hybrid DFT (HSE06) predicts that W2P3 in P-6m2 has a bulk modulus B$_0$ of 205 GPa.